Simulation summary

- Mg₂Cd₃S₄Se in #160, (11-20)-oriented surface, 8.2 Å thick: HSE06 surface energy 0.4 J/m²
- TiMn2Pt3 in Cmmm, (010) surface, 5.9 Å film: PBEsol+DMFT (remark: not the ground state) largest lasting moment of a d shell in the paramagnet 4.101 μB, largest instantaneous moment of a d shell 4.170 μB
- WNi₂ in #71, neutral vacant W site, 27-site supercell, μ_Ni at the Ni-rich limit: PET-OMat-S (machine-learned potential) formation energy 2.0 eV
- RhCoAl2 in Fm-3m, (110) surface, 16.4 Å film: MS-B86bl density of states within about 0.2 eV of the Fermi level 0.368 states/eV per atom
- TiVCrMn in #216: MACE-MPA-0 (machine-learned potential) lowest optical phonon at the zone centre (negative if imaginary) 205.8 cm⁻¹
- NbNiSi2 in P4/nmm, (100) surface, 3.5 Å film: r2SCAN largest spin moment on one atom 0.000 μB
- ScHfCu in #129, (100)-oriented surface, 7.8 Å thick: rev-vdW-DF2 work function 3.7 eV
- Mo₃VSeTe₇ in #156: TM (remark: doubtful: the moment doesn't fit the electron count, so bands are partly filled on this k-mesh) largest spin moment on one atom 0.944 μB
- SrCu₃Ge₂ in #194, Li at the Cu position (7-fold site), on 1 of 18 sublattice sites: BEEF-vdW density of states within about 0.4 eV of the Fermi level 0.394 states/eV per atom
- KNa2Sb in Fm-3m, (110) surface, 8.2 Å film: PBEsol electron affinity 3.1 eV; vs measured: KNa2Sb (cubic, Fm-3m): electron affinity = 1 eV (p-type)
- HfZrTi₂S₈ in #2: HSE06+D3 density 4.070 g/cm³, mean distance to the nearest neighbour 2.444 Å, lattice constant a 6.874 Å, lattice constant b 6.894 Å, lattice constant c 7.037 Å, mean distance from Zr to its 6 nearest neighbours 2.532 Å
- Tl₂MnSnTe₄ in #121: optB88-vdW (remark: not the ground state) largest spin moment on one atom 4.393 μB